ZrTa5Pt2 (P-4m2) by MACE-MPA-0 (machine-learned potential) -> formation energy per atom -0.43 eV per atom